DFT results

| formula | system | method | remark | result |
|---|---|---|---|---|
| oxygen-vacancy–nitrogen complex near the interface of an amorphous Al₂O₃ film on amorphous InGa₃Zn₂O₈ | 0.8 angstroms inside the InGa₃Zn₂O₈ (amorphous) from interface 2 | r2SCAN | one site in one model; the glass itself may hold the carrier; the passivant doesn't stay bonded at the defect; includes a wider rearrangement of the stack; an unsure charge correction; the same calculation in HSE06 missed its lab check | defect level (+5/+4) above EV of a-InGa₃Zn₂O₈ 0.89 eV; defect level (+4/+1) above EV of a-InGa₃Zn₂O₈ 0.99 eV |
| complex of one oxygen vacancy and 2 fluorine atoms near the a-HfO₂/a-InGa₃Zn₂O₈ interface | 1.0 angstroms inside the HfO₂ (amorphous) from interface 1 | TASK | one site in one model; one charge is only metastable; the same calculation in HSE06 missed its lab check | defect level (+1/0) above EV of a-InGa₃Zn₂O₈ -0.73 eV |